Rb2PoCl6 in I4/m by GGA-PBEsol => lowest optical phonon at the zone centre (negative if imaginary) 25.08 cm⁻¹, mean electronic relative permittivity 3.221, long-wavelength refractive index (mean over directions) 1.795, birefringence (extraordinary less ordinary index) -0.003
monoclinic BaLa2Se6Sr in #8 by r2SCAN meta-GGA => mean distance from the La site to its 6 nearest neighbours 2.996 Å
tetragonal GeS4Zn2 in #121 by PET-OMat-S (machine-learned potential) => energy of formation -0.60 eV per atom
tetragonal Fe3MoSi2 in #123, uniaxially strained by +0.8% along [001] by MACE-MPA-0 (machine-learned potential) => volume 11.0 Å³ per atom